{"compound": "a-In–Ga–Zn–O with cation ratio In:Ga:Zn = 1:1:2", "system": "Ga atom (with a share of the trapped electrons; neighbours O at 1.88, 1.90 and 1.91 Å; nearest metal Zn at 2.68 Å; 1.43 Å from the defect) at an O vacancy (charge 0; the missing O was bonded to 1 Ga and 3 Zn; nearest metals Ga at 1.4 Å, Zn at 1.7 Å, Zn at 2.0 Å, Zn at 2.2 Å and In at 2.9 Å)", "method": "r2SCAN meta-GGA", "remark": "a learned potential made the glass", "Δn_s in the atomic sphere relative to the same atom without the defect": 0.09}
{"compound": "a-Ga₂O₃", "system": "Ga atom (with a share of the trapped electrons; neighbours O at 1.95, 1.95, 2.04 and 2.05 Å; nearest metal Ga at 2.42 Å; 2.61 Å from the defect) at interstitial H (charge -1; as a hydroxyl; nearest metals Ga at 2.6 Å, Ga at 2.6 Å, Ga at 2.8 Å, Ga at 2.9 Å and Ga at 3.1 Å)", "method": "r2SCAN meta-GGA", "remark": "a learned potential made the glass; metals trap two of the electrons, and in HSE06 such forms are almost never as stable as charge +1; includes a lasting rearrangement of the glass", "Δn_s in the atomic sphere relative to the same atom without the defect": 0.10}
{"compound": "low-density a-InGaZnO₄ model with ρ = 5.53 g·cm⁻³", "system": "In atom (with a share of the trapped electrons; neighbours O at 2.14, 2.21, 2.24 and 2.36 Å; nearest metal Ga at 2.80 Å; 1.82 Å from the defect) at an O vacancy (charge 0; the missing O was bonded to 1 In, 1 Ga and 1 Zn; nearest metals Ga at 1.6 Å, In at 1.8 Å, Zn at 1.9 Å, Zn at 3.1 Å and Zn at 3.1 Å)", "method": "r2SCAN meta-GGA", "remark": "a learned potential made the glass; includes a lasting rearrangement of the glass", "Δn_s in the atomic sphere relative to the same atom without the defect": 0.13}
{"compound": "a-In–Ga–Zn–O with cation ratio In:Ga:Zn = 2:1:3", "system": "In atom (with a share of the trapped electrons; neighbours O at 2.15, 2.31, 2.35 and 2.40 Å; nearest metal Zn at 2.76 Å; 4.5 Å from the defect) at interstitial H (charge -1; as a hydroxyl; nearest metals Zn at 2.4 Å, Zn at 2.6 Å, In at 2.7 Å, In at 2.7 Å and Zn at 2.8 Å)", "method": "r2SCAN meta-GGA", "remark": "a learned potential made the glass; it may ionize in a larger cell; metals trap two of the electrons, and in HSE06 such forms are almost never as stable as charge +1; includes a lasting rearrangement of the glass", "Δn_s in the atomic sphere relative to the same atom without the defect": 0.21}
{"compound": "amorphous In-Zn oxide (In:Zn = 1:2)", "system": "Zn atom (with a share of the trapped electrons; neighbours O at 1.99, 2.06 and 2.18 Å; nearest metal Zn at 2.65 Å; 3.79 Å from the defect) at interstitial H (charge -1; as a hydroxyl; nearest metals Zn at 2.4 Å, In at 2.4 Å, In at 2.8 Å, Zn at 3.0 Å and In at 3.0 Å)", "method": "r2SCAN meta-GGA", "remark": "a learned potential made the glass; it may ionize in a larger cell; metals trap two of the electrons, and in HSE06 such forms are almost never as stable as charge +1", "Δn_s in the atomic sphere relative to the same atom without the defect": 0.07}
{"compound": "a-In–Ga–Zn–O with cation ratio In:Ga:Zn = 2:1:1", "system": "In atom (with a share of the trapped electrons; neighbours O at 2.10, 2.18, 2.35 and 2.52 Å; nearest metal Ga at 2.77 Å; 2.86 Å from the defect) at interstitial H (charge -1; as a hydroxyl; nearest metals Ga at 2.4 Å, Zn at 2.6 Å, Ga at 2.6 Å, Ga at 2.6 Å and In at 2.9 Å)", "method": "r2SCAN meta-GGA", "remark": "a learned potential made the glass; the structure isn't a minimum in HSE06; metals trap two of the electrons, and in HSE06 such forms are almost never as stable as charge +1; includes a lasting rearrangement of the glass", "Δn_s in the atomic sphere relative to the same atom without the defect": 0.15}
{"compound": "a-In–Ga–Zn–O with cation ratio In:Ga:Zn = 3:2:1", "system": "In atom (with a share of the trapped electrons; neighbours O at 2.20, 2.22, 2.23, 2.41 and 2.61 Å; nearest metal Ga at 2.82 Å; 6.3 Å from the defect) at an O vacancy holding one H (charge -1; as H on metal; the missing O was bonded to 3 In and 1 Ga; nearest metals Ga at 2.0 Å, In at 2.3 Å, In at 2.3 Å, In at 2.8 Å and Zn at 3.5 Å)", "method": "r2SCAN meta-GGA", "remark": "a learned potential made the glass; it may ionize in a larger cell; metals trap two of the electrons, and in HSE06 such forms are almost never as stable as charge +1; includes a lasting rearrangement of the glass", "Δn_s in the atomic sphere relative to the same atom without the defect": 0.10}
{"compound": "amorphous oxide of In and Zn in the atomic ratio 1:3", "system": "In atom (with a share of the trapped electrons; neighbours O at 2.12, 2.24, 2.31, 2.33 and 2.33 Å; nearest metal Zn at 2.84 Å; 2.01 Å from the defect) at an O vacancy (charge 0; the missing O was bonded to 3 In and 1 Zn; nearest metals In at 2.0 Å, In at 2.0 Å, In at 2.7 Å, Zn at 2.7 Å and Zn at 2.9 Å)", "method": "r2SCAN meta-GGA", "remark": "a learned potential made the glass; it may ionize in a larger cell", "Δn_s in the atomic sphere relative to the same atom without the defect": 0.08}
{"compound": "amorphous oxide of In and Zn in the atomic ratio 1:5", "system": "In atom (with a share of the trapped electrons; neighbours O at 2.20, 2.20, 2.25 and 2.46 Å; nearest metal Zn at 2.85 Å; 3.07 Å from the defect) at interstitial H (charge -1; as a hydroxyl; nearest metals Zn at 2.3 Å, Zn at 2.4 Å, Zn at 2.4 Å, Zn at 2.5 Å and In at 2.8 Å)", "method": "r2SCAN meta-GGA", "remark": "a learned potential made the glass; it may ionize in a larger cell; metals trap two of the electrons, and in HSE06 such forms are almost never as stable as charge +1", "Δn_s in the atomic sphere relative to the same atom without the defect": 0.16}
{"compound": "amorphous In-Ga-Zn oxide (In:Ga:Zn = 1:3:2)", "system": "Ga atom (with a share of the trapped electrons; neighbours O at 1.89, 1.90 and 1.99 Å; nearest metal Ga at 2.45 Å; 3.46 Å from the defect) at interstitial H (charge -1; as a hydroxyl; nearest metals Ga at 2.4 Å, Zn at 2.7 Å, Ga at 2.9 Å, In at 3.1 Å and In at 3.2 Å)", "method": "r2SCAN meta-GGA", "remark": "a learned potential made the glass; metals trap two of the electrons, and in HSE06 such forms are almost never as stable as charge +1; includes a lasting rearrangement of the glass", "Δn_s in the atomic sphere relative to the same atom without the defect": 0.18}
{"compound": "amorphous In-Ga-Zn oxide (In:Ga:Zn = 1:3:6)", "system": "Ga atom (with a share of the trapped electrons; neighbours O at 1.86, 1.91 and 1.95 Å; nearest metal In at 2.60 Å; 2.54 Å from the defect) at an O vacancy holding one H (charge -1; as H on metal; the missing O was bonded to 2 In, 1 Ga and 1 Zn; nearest metals In at 2.0 Å, Zn at 2.0 Å, Ga at 2.5 Å, In at 2.6 Å and Zn at 3.1 Å)", "method": "r2SCAN meta-GGA", "remark": "a learned potential made the glass; the structure isn't a minimum in HSE06; metals trap two of the electrons, and in HSE06 such forms are almost never as stable as charge +1; includes a lasting rearrangement of the glass", "Δn_s in the atomic sphere relative to the same atom without the defect": 0.16}
{"compound": "a-In–Ga–Zn–O with cation ratio In:Ga:Zn = 5:1:6", "system": "Zn atom (with a share of the trapped electrons; neighbours O at 1.96, 1.98 and 2.01 Å; nearest metal Zn at 2.39 Å; 6.14 Å from the defect) at interstitial H (charge -1; as a hydroxyl; nearest metals Zn at 2.3 Å, Zn at 2.4 Å, Zn at 2.8 Å, Zn at 2.8 Å and In at 2.8 Å)", "method": "r2SCAN meta-GGA", "remark": "a learned potential made the glass; it may ionize in a larger cell; metals trap two of the electrons, and in HSE06 such forms are almost never as stable as charge +1; includes a lasting rearrangement of the glass", "Δn_s in the atomic sphere relative to the same atom without the defect": 0.06}
{"compound": "a-In–Ga–Zn–O with cation ratio In:Ga:Zn = 1:4:1", "system": "Ga atom (with a share of the trapped electrons; neighbours O at 1.91, 1.94, 2.10 and 2.25 Å; nearest metal Ga at 2.96 Å; 1.5 Å from the defect) at an O vacancy (charge 0; the missing O was bonded to 3 Ga; nearest metals Ga at 1.5 Å, Ga at 1.7 Å, Ga at 2.3 Å, Ga at 3.1 Å and Zn at 3.1 Å)", "method": "r2SCAN meta-GGA", "remark": "a learned potential made the glass", "Δn_s in the atomic sphere relative to the same atom without the defect": 0.11}
{"compound": "amorphous oxide of Ga and Zn in the atomic ratio 1:2", "system": "Zn atom (with a share of the trapped electrons; neighbours O at 2.07, 2.07 and 2.15 Å; nearest metal Ga at 2.39 Å; 3.21 Å from the defect) at an O vacancy holding one H (charge -1; as H on metal; the missing O was bonded to 2 Ga and 2 Zn; nearest metals Ga at 1.8 Å, Zn at 2.6 Å, Zn at 2.8 Å, Zn at 3.3 Å and Zn at 3.4 Å)", "method": "r2SCAN meta-GGA", "remark": "a learned potential made the glass; metals trap two of the electrons, and in HSE06 such forms are almost never as stable as charge +1; includes a lasting rearrangement of the glass", "Δn_s in the atomic sphere relative to the same atom without the defect": 0.09}
{"compound": "amorphous oxide of In and Ga in the atomic ratio 3:1", "system": "In atom (with a share of the trapped electrons; neighbours O at 2.08, 2.12, 2.27 and 2.29 Å; nearest metal In at 3.04 Å; 1.71 Å from the defect) at an O vacancy (charge 0; the missing O was bonded to 3 In; nearest metals In at 1.7 Å, In at 2.0 Å, In at 2.1 Å, In at 3.7 Å and In at 3.7 Å)", "method": "r2SCAN meta-GGA", "remark": "a learned potential made the glass; the structure isn't a minimum in HSE06; it may ionize in a larger cell", "Δn_s in the atomic sphere relative to the same atom without the defect": 0.09}
{"compound": "a-In–Ga–Zn–O with cation ratio In:Ga:Zn = 4:2:3", "system": "In atom (with a share of the trapped electrons; neighbours O at 2.08, 2.13, 2.23 and 2.52 Å; nearest metal Ga at 2.69 Å; 1.69 Å from the defect) at an O vacancy (charge 0; the missing O was bonded to 1 In, 1 Ga and 1 Zn; nearest metals Ga at 1.5 Å, In at 1.7 Å, Zn at 2.3 Å, In at 3.2 Å and Zn at 3.4 Å)", "method": "r2SCAN meta-GGA", "remark": "a learned potential made the glass", "Δn_s in the atomic sphere relative to the same atom without the defect": 0.11}
{"compound": "amorphous oxide of In and Zn in the atomic ratio 1:1", "system": "Zn atom (with a share of the trapped electrons; neighbours O at 2.00, 2.01 and 2.04 Å; nearest metal Zn at 2.59 Å; 1.8 Å from the defect) at an O vacancy (charge 0; the missing O was bonded to 1 In and 3 Zn; nearest metals Zn at 1.4 Å, Zn at 1.8 Å, Zn at 1.9 Å, In at 2.3 Å and Zn at 3.0 Å)", "method": "r2SCAN meta-GGA", "remark": "a learned potential made the glass", "Δn_s in the atomic sphere relative to the same atom without the defect": 0.06}
{"compound": "a-In–Ga–Zn–O with cation ratio In:Ga:Zn = 5:1:3", "system": "In atom (with a share of the trapped electrons; neighbours O at 2.12, 2.13, 2.14 and 2.19 Å; nearest metal In at 3.02 Å; 1.69 Å from the defect) at an O vacancy (charge 0; the missing O was bonded to 4 In; nearest metals In at 1.7 Å, In at 1.9 Å, In at 2.1 Å, In at 2.6 Å and Zn at 3.2 Å)", "method": "r2SCAN meta-GGA", "remark": "a learned potential made the glass; it may ionize in a larger cell", "Δn_s in the atomic sphere relative to the same atom without the defect": 0.06}
{"compound": "amorphous In-Ga-Zn oxide (In:Ga:Zn = 1:1:4)", "system": "Zn atom (with a share of the trapped electrons; neighbours O at 1.96, 2.09 and 2.19 Å; nearest metal Ga at 2.57 Å; 1.72 Å from the defect) at an O vacancy (charge 0; the missing O was bonded to 1 In, 1 Ga and 2 Zn; nearest metals Ga at 1.6 Å, Zn at 1.7 Å, In at 2.4 Å, Zn at 2.6 Å and Zn at 3.3 Å)", "method": "r2SCAN meta-GGA", "remark": "a learned potential made the glass", "Δn_s in the atomic sphere relative to the same atom without the defect": 0.06}
{"compound": "amorphous In-Ga-Zn oxide (In:Ga:Zn = 1:2:1)", "system": "In atom (with a share of the trapped electrons; neighbours O at 2.12, 2.12, 2.17 and 2.31 Å; nearest metal Ga at 2.56 Å; 1.72 Å from the defect) at an O vacancy (charge 0; the missing O was bonded to 1 In, 2 Ga and 1 Zn; nearest metals Ga at 1.6 Å, In at 1.7 Å, Ga at 2.1 Å, Zn at 2.5 Å and Zn at 3.6 Å)", "method": "r2SCAN meta-GGA", "remark": "a learned potential made the glass", "Δn_s in the atomic sphere relative to the same atom without the defect": 0.10}
{"compound": "amorphous oxide of In and Zn in the atomic ratio 2:1", "system": "In atom (with a share of the trapped electrons; neighbours O at 2.16, 2.16 and 2.18 Å; nearest metal Zn at 2.70 Å; 1.69 Å from the defect) at an O vacancy (charge 0; the missing O was bonded to 2 In and 2 Zn; nearest metals In at 1.7 Å, Zn at 2.2 Å, In at 2.4 Å, Zn at 2.6 Å and Zn at 3.3 Å)", "method": "r2SCAN meta-GGA", "remark": "a learned potential made the glass", "Δn_s in the atomic sphere relative to the same atom without the defect": 0.21}
{"compound": "a-In–Ga–Zn–O with cation ratio In:Ga:Zn = 3:1:1", "system": "In atom (with a share of the trapped electrons; neighbours O at 2.08, 2.26, 2.30 and 2.30 Å; nearest metal Zn at 2.89 Å; 1.92 Å from the defect) at an O vacancy (charge 0; the missing O was bonded to 2 In and 1 Zn; nearest metals In at 1.7 Å, Zn at 1.8 Å, In at 1.9 Å, In at 3.3 Å and Zn at 3.3 Å)", "method": "r2SCAN meta-GGA", "remark": "a learned potential made the glass; it may ionize in a larger cell; includes a lasting rearrangement of the glass", "Δn_s in the atomic sphere relative to the same atom without the defect": 0.13}
{"compound": "amorphous oxide of In and Ga in the atomic ratio 2:1", "system": "In atom (with a share of the trapped electrons; neighbours O at 2.07, 2.18, 2.27 and 2.62 Å; nearest metal In at 2.78 Å; 2.53 Å from the defect) at interstitial H (charge -1; as a hydroxyl; nearest metals Ga at 2.4 Å, In at 2.5 Å, Ga at 2.6 Å, In at 2.6 Å and In at 2.7 Å)", "method": "r2SCAN meta-GGA", "remark": "a learned potential made the glass; metals trap two of the electrons, and in HSE06 such forms are almost never as stable as charge +1", "Δn_s in the atomic sphere relative to the same atom without the defect": 0.17}
{"compound": "amorphous Ga-Zn oxide (Ga:Zn = 1:5)", "system": "Ga atom (with a share of the trapped electrons; neighbours O at 1.81, 1.87 and 1.90 Å; nearest metal Zn at 2.40 Å; 4.15 Å from the defect) at interstitial H (charge -1; as a hydroxyl; nearest metals Zn at 2.2 Å, Ga at 2.3 Å, Zn at 2.5 Å, Zn at 2.6 Å and Zn at 2.7 Å)", "method": "r2SCAN meta-GGA", "remark": "a learned potential made the glass; metals trap two of the electrons, and in HSE06 such forms are almost never as stable as charge +1; includes a lasting rearrangement of the glass", "Δn_s in the atomic sphere relative to the same atom without the defect": 0.08}
{"compound": "amorphous oxide of Ga and Zn in the atomic ratio 5:1", "system": "Ga atom (with a share of the trapped electrons; neighbours O at 1.87, 1.90 and 1.92 Å; nearest metal Ga at 2.47 Å; 3.35 Å from the defect) at interstitial H (charge -1; as a hydroxyl; nearest metals Ga at 2.4 Å, Ga at 2.4 Å, Zn at 2.9 Å, Ga at 2.9 Å and Ga at 3.3 Å)", "method": "r2SCAN meta-GGA", "remark": "a learned potential made the glass; metals trap two of the electrons, and in HSE06 such forms are almost never as stable as charge +1", "Δn_s in the atomic sphere relative to the same atom without the defect": 0.06}
{"compound": "amorphous oxide of In and Ga in the atomic ratio 1:5", "system": "Ga atom (with a share of the trapped electrons; neighbours O at 1.84, 1.90 and 1.94 Å; nearest metal Ga at 2.55 Å; 4.61 Å from the defect) at an O vacancy holding one H (charge -1; as H on metal; the missing O was bonded to 3 Ga; nearest metals Ga at 2.1 Å, Ga at 2.2 Å, Ga at 2.3 Å, Ga at 3.1 Å and Ga at 3.7 Å)", "method": "r2SCAN meta-GGA", "remark": "a learned potential made the glass; metals trap two of the electrons, and in HSE06 such forms are almost never as stable as charge +1; includes a lasting rearrangement of the glass", "Δn_s in the atomic sphere relative to the same atom without the defect": 0.12}
{"compound": "amorphous Ga-Zn oxide (Ga:Zn = 1:1)", "system": "Zn atom (with a share of the trapped electrons; neighbours O at 1.99, 2.00 and 2.08 Å; nearest metal Ga at 2.39 Å; 1.59 Å from the defect) at an O vacancy (charge 0; the missing O was bonded to 1 Ga and 2 Zn; nearest metals Ga at 1.4 Å, Zn at 1.6 Å, Zn at 2.2 Å, Ga at 3.1 Å and Ga at 3.5 Å)", "method": "r2SCAN meta-GGA", "remark": "a learned potential made the glass", "Δn_s in the atomic sphere relative to the same atom without the defect": 0.06}
{"compound": "amorphous In-Ga-Zn oxide (In:Ga:Zn = 3:1:2)", "system": "Zn atom (with a share of the trapped electrons; neighbours O at 1.98, 1.99 and 2.04 Å; nearest metal Ga at 2.42 Å; 2.37 Å from the defect) at interstitial H (charge -1; as a hydroxyl; nearest metals Zn at 2.4 Å, Zn at 2.4 Å, Zn at 2.5 Å, In at 2.8 Å and In at 2.9 Å)", "method": "r2SCAN meta-GGA", "remark": "a learned potential made the glass; metals trap two of the electrons, and in HSE06 such forms are almost never as stable as charge +1", "Δn_s in the atomic sphere relative to the same atom without the defect": 0.06}
{"compound": "amorphous oxide of In and Zn in the atomic ratio 5:1", "system": "In atom (with a share of the trapped electrons; neighbours O at 2.13, 2.25, 2.26 and 2.40 Å; nearest metal In at 2.89 Å; 1.94 Å from the defect) at an O vacancy holding one H (charge -1; as H on metal; the missing O was bonded to 3 In; nearest metals In at 1.9 Å, In at 2.0 Å, In at 2.4 Å, In at 2.7 Å and Zn at 4.0 Å)", "method": "r2SCAN meta-GGA", "remark": "a learned potential made the glass; the structure isn't a minimum in HSE06; it may ionize in a larger cell; metals trap two of the electrons, and in HSE06 such forms are almost never as stable as charge +1", "Δn_s in the atomic sphere relative to the same atom without the defect": 0.17}
{"compound": "a-In–Ga–Zn–O with cation ratio In:Ga:Zn = 2:1:2", "system": "In atom (with a share of the trapped electrons; neighbours O at 2.10, 2.12, 2.12 and 2.64 Å; nearest metal In at 2.88 Å; 3.46 Å from the defect) at an O vacancy holding one H (charge -1; as H on metal; the missing O was bonded to 2 In, 1 Ga and 1 Zn; nearest metals Zn at 1.9 Å, In at 2.0 Å, In at 2.5 Å, Ga at 2.6 Å and Zn at 3.2 Å)", "method": "r2SCAN meta-GGA", "remark": "a learned potential made the glass; metals trap two of the electrons, and in HSE06 such forms are almost never as stable as charge +1", "Δn_s in the atomic sphere relative to the same atom without the defect": 0.12}
{"compound": "a-In–Ga–Zn–O with cation ratio In:Ga:Zn = 4:1:1", "system": "In atom (with a share of the trapped electrons; neighbours O at 2.17, 2.24, 2.39 and 2.42 Å; nearest metal In at 3.04 Å; 3.83 Å from the defect) at interstitial H (charge -1; as a hydroxyl; nearest metals Ga at 2.4 Å, In at 2.6 Å, In at 2.7 Å, In at 2.8 Å and In at 3.2 Å)", "method": "r2SCAN meta-GGA", "remark": "a learned potential made the glass; metals trap two of the electrons, and in HSE06 such forms are almost never as stable as charge +1; includes a lasting rearrangement of the glass", "Δn_s in the atomic sphere relative to the same atom without the defect": 0.17}